First-principles data

With ωB97M-V//r2SCAN+rVV10 with a CCSD(T) cluster correction, we obtain for the etch step (*CH2)2(*O)SiF + HCl(g) → (*CH2)(*O)SiClF + *CH3 (HCl breaking the Si-C back bond; CH2 in place of two of the site's O neighbours) on hydroxylated α-cristobalite SiO₂(101) surface with a single-silanol density of 4.9 OH/nm² (1.63 nm² surface cell) (remark: not checked against measurements) an E_ads before reaction (negative = bound) of -0.45 eV and a reaction energy relative to the separated reactants of 0.02 eV.
With r2SCAN+rVV10, we obtain for the reaction [C4H9S]* + Hf(NEtMe)4 → NEtMe* + [C4H9S]Hf(NEtMe)3 (Hf(NEtMe)4 = tetrakis(ethylmethylamido)hafnium) at a full inhibitor layer of butanethiol (bound by BuSH → C4H9S* + ½ H2; 5.7 per nm²), less one molecule per cell, on clean Ru(0001) (1.57 nm² supercell) (remark: not checked against measurements; from a constrained structure, not a true saddle) an energy of the transition state with respect to the separated reactants of 5.14 eV and a barrier height measured from the adsorbed state of 5.88 eV.